With r²SCAN, we obtain for the (101) surface of Gd2Mn2O7 [Ima2] a surface energy σ of 1.3 J m⁻².